Computed values

According to VASP (PBE), OV⁰ in 3C-SiC with cap Ge and side C at (−2, −2, +2)% strain has a fine-structure parameter D of 1797 MHz, a rhombic ZFS parameter of 521 MHz, an isotropic hyperfine coupling of ¹³C at C1 of 46.0 MHz and a carbon-13 dipolar hyperfine constant b at the C1 site of 29.2 MHz. At the DFT code (PBE, 216 sites) level, the NV⁻ center in 3C-SiC with C at a side site under (+2, +2, −2)% strain shows a fine-structure parameter D of 708.1 MHz, a rhombic ZFS parameter of 228 MHz and an isotropic hyperfine coupling of ¹³C at C1 of 47.5 MHz. According to VASP (PBE), NV⁻ in diamond with cap Si+Si and side Si at (−0.8, −0.8, 0)% strain has a fine-structure parameter D of 3093 MHz, a rhombic ZFS parameter of 366 MHz, an isotropic hyperfine coupling of ¹³C at C1 of 109 MHz and a carbon-13 dipolar hyperfine constant b at the C1 site of 21.6 MHz.